Formula; Case; Theory; Remark; Spin-up minus spin-down electron count in the atom's Voronoi cell [electrons]; Np↑ − Np↓ in the atom's PAW sphere [electrons]; d-projected spin magnetization within the atom's PAW sphere [electrons]
c-silicon; Zr_i center, charge 0, spin 1, about C3v symmetry, nucleus: Si with 4 Si at 2.33 to 2.49 Å and 1 Zr at 2.82 Å, 2.82 Å from the atom with the most spin, mean of 3 alike; DFT-HSE06; "the ground state is unsure; not fully relaxed"; 0.071; 0.013; 0.003